{"compound": "triclinic MgMnVP₂O₈F₂", "space_group": "#2", "method": "r2SCAN+U", "Vzz(P) [×10²¹ V/m²]": 2.16, "EFG asymmetry (P)": 0.47, "Vzz(F) [×10²¹ V/m²]": 9.01, "EFG asymmetry (F)": 0.55}
{"compound": "HfTiAl2", "space_group": "P4/mmm", "method": "r2SCAN", "bulk modulus B [GPa]": 114}